{"compound": "Mo2TiS6", "space_group": "P-31m", "system": "on the lattice of Hf2TiS6", "method": "PBEsol+SOC", "density of states within about 0.2 eV of the Fermi level [states/eV per atom]": 0.864, "largest spin moment on one atom [μB]": 0.276, "largest orbital moment on one atom, in size [μB]": 0.005}
{"compound": "Pb2SSe", "system": "sheet, +0.8% biaxial strain in its plane", "method": "DFT-PBEsol", "remark": "doubtful", "electron effective mass [electron masses]": 0.14}
{"compound": "Ni2Ag2Sn3", "space_group": "Amm2", "method": "DFT-PBEsol", "density of states within about 0.2 eV of the Fermi level [states/eV per atom]": 0.524, "shear modulus (Hill average) [GPa]": 25.23, "Young's modulus (Hill average) [GPa]": 69.25, "Poisson's ratio (Hill average)": 0.372, "longitudinal speed of sound in a polycrystal [km/s]": 3.752, "transverse speed of sound in a polycrystal [km/s]": 1.692}
{"compound": "Sn2InPd9", "space_group": "#123", "system": "at the lattice parameters of Ni9InSn2", "method": "DFT-PBEsol", "mean distance to the nearest neighbour [Å]": 2.595, "mean distance from the Pd site to its 12 nearest neighbours [Å]": 2.601}
{"compound": "AuZnAg8La10", "space_group": "#139", "method": "SevenNet-0 (machine-learned potential)", "lowest optical phonon at the zone centre (negative if imaginary) [cm⁻¹]": 20.31}
{"compound": "Lu3MnFeSb3O14", "space_group": "R-3m", "method": "DFT-PBEsol", "remark": "not the ground state", "magnetic moment [μB per atom]": 0.41}
{"compound": "ordered BiSeI0.5Cl0.5", "space_group": "#156", "method": "PET-MAD-S 1.6+D3(BJ) (machine-learned potential)", "formation energy [eV per atom]": -0.71}
{"compound": "Pt2Si3", "space_group": "#194", "system": "[11-20] axis strained uniaxially by -0.5%", "method": "PET-OMat-S (machine-learned potential)", "volume [Å³ per atom]": 16.3}